| Crystal | Space group | Theory | Remark | Optical absorption edge at 1 μm⁻¹ (direct transitions only) [eV] | Computed offset of the absorption onset above the band gap [eV] | Optical absorption edge at 10 μm⁻¹ (direct transitions only) [eV] | Linear absorption coefficient (direct transitions, 589 nm) [per μm] | Ideal solar cell efficiency η (thickness L = 0.5 μm, direct absorption) [%] |
|---|---|---|---|---|---|---|---|---|
| BaCa2Ge3O9 | P-1 | r2SCAN shifted to the HSE06 gap | - | 5.54 | 0.40 | 6.32 | 0.00 | 0.0 |
| C14H20N2O3 | C2 | r2SCAN+rVV10 shifted to the HSE06 gap | - | 4.90 | 0.04 | 4.97 | 0.00 | 0.0 |
| Cu(HSeO3)2·2H2O | P21/c | r2SCAN+rVV10 shifted to the HSE06 gap | - | 4.07 | 0.02 | 4.19 | 0.00 | 0.0 |
| cesium thorium bromide Cs2ThBr6 | P-3m1 | r2SCAN+rVV10 shifted to the HSE06 gap | - | 5.43 | 0.18 | 5.49 | 0.00 | 0.0 |
| cesium cerium gadolinium sulfide Cs2CeGdS4 | P-3m1 | r2SCAN+rVV10 shifted to the HSE06 gap | - | 2.96 | 0.19 | 5.28 | 0.00 | 4.6 |
| RbK2AsO4 | I-42m | r2SCAN shifted to the HSE06 gap | - | 5.88 | 0.72 | 6.39 | 0.00 | 0.0 |
| LiTl2TbCl6 | P21/c | r2SCAN+rVV10 shifted to the HSE06 gap | 4f levels left out | 5.35 | 0.19 | 5.46 | 0.00 | 0.0 |
| RbBrF6 | R-3 | r2SCAN shifted to the HSE06 gap | - | 5.26 | 0.04 | 5.26 | 0.00 | 0.0 |
| barium platinum oxide Ba3PtO4 | I4/mmm | r2SCAN shifted to the HSE06 gap | - | 3.17 | 0.12 | 3.53 | 0.00 | 2.8 |
| C7H11Cl4N2Sb | C2/c | r2SCAN+rVV10 shifted to the HSE06 gap | - | 4.27 | 0.15 | 4.32 | 0.00 | 0.0 |
| Cs3Rb4NaCl8 | R-3m | r2SCAN+rVV10 shifted to the HSE06 gap | - | 6.09 | 0.03 | 6.89 | 0.00 | 0.0 |
| Ag2B2SeS3 | C2 | r2SCAN shifted to the HSE06 gap | - | 3.31 | 0.57 | 3.66 | 0.00 | 2.1 |
| Li2SrGeS4 | I-42m | r2SCAN shifted to the HSE06 gap | - | 4.31 | 1.06 | 4.74 | 0.00 | 0.1 |
| Sr2H3Cl | P-3m1 | r2SCAN shifted to the HSE06 gap | - | 3.62 | 0.64 | 3.97 | 0.00 | 2.0 |
| C20H18I2N2O6Pd | P-1 | r2SCAN+rVV10 shifted to the HSE06 gap | - | 3.24 | 0.31 | 3.98 | 0.00 | 1.7 |
| sodium ruthenium hydride Na3RuH7 | P42/mnm | r2SCAN shifted to the HSE06 gap | - | 4.87 | 0.87 | 5.94 | 0.00 | 0.0 |
| SrC4O4·3H2O | P-1 | r2SCAN+rVV10 shifted to the HSE06 gap | - | 4.07 | 0.20 | 4.69 | 0.00 | 0.0 |
| C16H26Cl2CoN2O2 | P-1 | r2SCAN+rVV10 shifted to the HSE06 gap | - | 6.09 | 2.20 | 6.40 | 0.00 | 0.0 |
| C11H12FIN4O3 | P1 | r2SCAN+rVV10 shifted to the HSE06 gap | - | 4.02 | 0.16 | 4.06 | 0.00 | 0.0 |
| Sr6YFe(BO3)6 | R-3 | r2SCAN+U shifted to the HSE06 gap | - | 4.00 | 0.14 | 4.97 | 0.00 | 0.0 |
| LaZnFeTiO6 | Pc | r2SCAN+U shifted to the HSE06 gap | - | 3.85 | 0.05 | 4.28 | 0.00 | 0.2 |
| KCdAsO4 | R-3 | r2SCAN shifted to the HSE06 gap | - | 5.08 | 0.93 | 5.30 | 0.00 | 0.0 |
| K3Y(AsO4)2 | P-3m1 | r2SCAN shifted to the HSE06 gap | - | 6.33 | 0.46 | 7.03 | 0.00 | 0.0 |
| Mg4Te3Se | P-4m2 | r2SCAN+rVV10 shifted to the HSE06 gap | - | 3.15 | 0.09 | 4.33 | 0.00 | 3.1 |
| RbCe(SO4)2·H2O | P21/c | r2SCAN+U shifted to the HSE06 gap | - | 7.06 | 2.26 | 8.06 | 0.00 | 0.0 |
| Tutton salt Tl2Cu(SeO4)2·6H2O | - | r2SCAN shifted to the HSE06 gap | - | 5.28 | 1.05 | 7.50 | 0.00 | 0.0 |
| strontium lanthanum oxide SrLa2O4 | Pnma | r2SCAN shifted to the HSE06 gap | - | 5.13 | 0.42 | 5.57 | 0.00 | 0.0 |
| Y2CdF8 | C2/m | r2SCAN shifted to the HSE06 gap | - | 7.64 | 0.16 | 8.30 | 0.00 | 0.0 |
| Li5CuF8 | R-3m | r2SCAN shifted to the HSE06 gap | - | 3.84 | 0.25 | 4.08 | 0.00 | 0.2 |
| thallium bismuth chloride TlBiCl4 | C2/c | r2SCAN shifted to the HSE06 gap+SOC | - | 3.46 | 0.22 | 3.51 | 0.00 | 1.3 |
| potassium nickel fluoride K4Ni3F10 | I4/mmm | r2SCAN+U shifted to the HSE06 gap | - | 6.50 | 0.27 | 6.63 | 0.00 | 0.0 |
| NaCa2AtO6 | P21/c | r2SCAN shifted to the HSE06 gap | - | 3.52 | 0.39 | 3.72 | 0.00 | 1.3 |